r²SCAN run on amorphous In-Ga oxide (In:Ga = 1:1), In atom (neighbours O at 2.04, 2.16, 2.16 and 2.17 Å; nearest metal Ga at 3.41 Å; 2.03 Å from the defect) at an O vacancy (charge +1; the missing O was bonded to 3 In; nearest metals In at 2.0 Å, In at 2.0 Å, In at 2.4 Å, Ga at 3.2 Å and In at 3.5 Å) (remark: not checked against measurements; a learned potential made the glass; this method's Ga and In couplings were 30 to 70% too small in two measured radicals; the isotropic part lacks core polarization; this form is never the stable one in HSE06) finished: isotropic ¹¹⁵In hyperfine coupling = 1421 MHz, principal ¹¹⁵In hyperfine value (smallest in size) = 1387 MHz, principal ¹¹⁵In hyperfine value (middle in size) = 1393 MHz, principal ¹¹⁵In hyperfine value (largest in size) = 1483 MHz
PBE0-D3(BJ)//ωB97X-D3(BJ) run on gas-phase dissociative ionization e⁻ + GeMeI2 → GeMeI⁺ + I + 2 e⁻ (remark: not checked against measurements) finished: thermochemical threshold energy at 0 K = 9.96 eV
HSE06 (partly with r2SCAN force constants) + T-matrix and Boltzmann transport run on magnesia (Fm-3m), Ti_Mg center, q = +2, defect density 1×10²⁰ cm⁻³, without phonon-carrier scattering (remark: the same calculation in r2SCAN missed its lab check on dopants that give free carriers; the defect's scattering is probably a little low) finished: mean phonon-defect scattering rate from the force-constant change alone (2 THz) = 0.12 ns⁻¹, mean phonon-defect scattering rate from the force-constant change alone (3 THz) = 0.68 ns⁻¹, mean phonon-defect scattering rate from the force-constant change alone (4 THz) = 1.9 ns⁻¹, mean phonon-defect scattering rate from the force-constant change alone (6 THz) = 24 ns⁻¹, mean phonon-defect scattering rate from the force-constant change alone (8 THz) = 98 ns⁻¹, mean phonon-defect scattering rate from the force-constant change alone (12 THz) = 160 ns⁻¹
RPBE ΔSCF on r2SCAN+rVV10 geometries run on Ir(111)-(2×2) with 0.25 ML of O in fcc sites, N atom (bonded to 3 Ir of the surface) of adsorbed atomic N, adsorbate coverage of 0.98 per nm² finished: core-level N 1s binding energy (from the Fermi level, calibrated to one measured line) = 397.23 eV
harmonic transition-state theory on optB88-vdW//rev-vdW-DF2 run on the reaction CH2CHCHCH* + O* → CH2CHCHC* + OH* on Rh(111) (remark: the same calculation in rev-vdW-DF2 missed its lab check on barriers) finished: log10 of the forward rate constant in s⁻¹ (200 °C, per site at unit coverages) = 0.2, log10 of the forward rate constant in s⁻¹ (300 °C, per site at unit coverages) = 2.5, log10 of the forward rate constant in s⁻¹ (400 °C, per site at unit coverages) = 4.2, log10 of the backward rate constant in s⁻¹ (300 °C, per site at unit coverages) = 3.5
rev-vdW-DF2 run on splitting of CHC(C)CHCHC* into CHCHC* and CHCC* on the NiSi2(111) surface with silicon as the outermost layer (remark: this method missed its lab check; the surface itself rearranges) finished: activation barrier from the adsorbed reactant = 1.01 eV
HSE06 on r2SCAN geometries run on InGaZnO4 (amorphous, quench rate = 270 K/ps), O atom (bonded to 2 In and 2 Zn at 1.96 to 2.20 Å), pristine, quenched model 6 (remark: such values missed their lab check; a learned potential made the glass) finished: quadrupole coupling C_Q of ¹⁷O = 3.62 MHz
r2SCAN on r2SCAN+rVV10 geometries run on theta-Al2O3 (100) slab model (space group C2/m, 6 cation layers, no substrate), indexed on a 11.8 × 2.9 × 5.6 Å cell, 2×1 cell, with 2 × (O replaced by NH) on each face per 33 Å² cell (remark: not checked against measurements; sensitive to the arrangement of H) finished: magnitude of the difference between its faces' vacuum levels = 0.00 eV
HSE run on wurtzite GaN with Ca on 6.25% of the cation sites and compensating vacancies on 2.08% of the N sites, stress-free, one quasi-random Ga45Ca3N47 cell (remark: not checked against measurements) finished: static permittivity perpendicular to c (at fixed strain) = 9.66, static permittivity along c (at fixed strain) = 10.86
one-shot HSE06 on r2SCAN+rVV10 orbitals and geometries run on a free-standing (-111) film of 6 cation layers cut from monoclinic (P21/c) HfO2, bare, doped with 1 Y for Hf and 1 interstitial H per 44 Å² cell, dopants in the middle layers (remark: not checked against measurements; the k-mesh can miss a band edge) finished: ionisation energy (face with the higher vacuum level) = 7.59 eV, ionisation energy (face with the lower vacuum level) = 7.46 eV, electron affinity (face with the higher vacuum level) = 2.20 eV, electron affinity (face with the lower vacuum level) = 2.06 eV, computed band gap (counting any surface states) = 5.40 eV
transition-state theory on r2SCAN+rVV10 run on clean Ru(0001), reaction RuCp2 → C10H9Ru* + H* (by C-H scission; RuCp2 = bis(cyclopentadienyl)ruthenium) at a full inhibitor layer of bis(dimethylamino)dimethylsilane (bound by SiMe2(NMe2)2 → SiC6H17N2* + ½ H2; 1.9 per nm²), 1.57 nm² supercell, gas pressure 10 Pa (remark: not checked against measurements; an unconfirmed saddle; the inhibitors move aside, over an unknown barrier; with estimated vibrations) finished: Arrhenius activation energy of the reaction from the adsorbed state (250 °C) = 1.13 eV, log10 of the prefactor of the reaction from the adsorbed state in s⁻¹ (250 °C) = 12.1, log10 of the rate constant of the reaction from the adsorbed state in s⁻¹ (250 °C) = 1.2, log10 of the reverse rate constant in s⁻¹ (250 °C) = 6.3, log10 of the reaction probability per collision (250 °C) = -8.7
GGA-PBEsol run on Mn segregated at the Σ5 (310)[001] symmetric tilt grain boundary in bcc Mo, one impurity atom per 0.78 nm² (remark: the same calculation in r2SCAN missed its lab check) finished: segregation energy from a substitutional site in bulk Mo (negative if bound) (most stable site) = -0.32 eV